hybrid DFT (HSE06) predicts that Li at the Zn position neighboring F at the O position (Li_{Zn}–F_{O}) in ZnGaInO4 in P2/m (Ga and Zn ordered in rows, charge +1, spin 1/2, on the O site with 3 In and 1 Zn at a mean 2.12 Å, about Cs symmetry, nucleus: Li with 4 O at 1.90 to 2.13 Å and 1 F at 2.08 Å, part of the defect, 2.13 Å from the atom with the most spin) has a ⁷Li isotropic hyperfine coupling constant of -1.83 MHz, a dipolar HFCC A_dip of ⁷Li (A∥ = A_iso + 2A_dip) of 2.17 MHz, a C_Q(⁷Li) of 0.15 MHz and a spin-up minus spin-down electron count in the atom's Voronoi cell of -0.004 electrons.